Formula & Case & Theory & Remark & Reactive chemisorption energy, gas-phase reference (negative = exothermic) [eV] \\
\hline
Si$_2$Cl$_6$/a-SiO$_2$ (dried surface, strained exposed Si, 1.4 free OH nm⁻²) & coverage 0.69 per nm², reacted: split into Si2Cl5 (on O) and Cl (on Si), 1 Si-Cl bond opened & r2SCAN+rVV10 & this method missed its lab check; one small patch, and a learned potential made the glass; the surface is metastable, as it has a lower form; other products may be lower & -3.28 \\